{"compound": "tin-doped ZrO₂ in the polar Pca2_1 phase, Sn on 6.25% of cation sites", "system": "(001) film at +2% biaxial strain, one quasi-random Zr30Sn2O64 cell, single domain, axis 1 the long one and 3 along the polarization as counted from fluorite", "method": "r2SCAN+rVV10", "remark": "not checked against measurements", "elastic constant C44 [GPa]": 81, "elastic constant C55 [GPa]": 60, "elastic constant C66 [GPa]": 95}
{"compound": "polar orthorhombic (Pca21) ZrO₂ with Ge on 3.12% of the cation sites and Ce on 3.12% of the cation sites", "system": "stress-free, one quasi-random Zr30GeCeO64 cell, single domain, axis 1 the long one and 3 along the polarization as counted from fluorite", "method": "DFT (LDA)", "remark": "not checked against measurements", "elastic constant C44 [GPa]": 82, "elastic constant C55 [GPa]": 83, "elastic constant C66 [GPa]": 119}
{"compound": "polar orthorhombic (Pca21) Hf0.5Zr0.5O2 with Ti on 12.5% of the cation sites", "system": "(111) film at +2% biaxial strain, one quasi-random Hf14Zr14Ti4O64 cell, single domain, axis 1 the long one and 3 along the polarization as counted from fluorite", "method": "DFT (PBEsol)", "remark": "not checked against measurements", "elastic constant C44 [GPa]": 73, "elastic constant C55 [GPa]": 25, "elastic constant C66 [GPa]": 91}
{"compound": "polar orthorhombic (Pca21) Hf0.5Zr0.5O2 with Y on 6.25% of the cation sites and H on 3.12% of the anion sites", "system": "stress-free, one quasi-random Hf15Zr15Y2O62H2 cell, single domain, axis 1 the long one and 3 along the polarization as counted from fluorite", "method": "DFT (r2SCAN)", "remark": "not checked against measurements", "elastic constant C44 [GPa]": 88, "elastic constant C55 [GPa]": 82, "elastic constant C66 [GPa]": 119}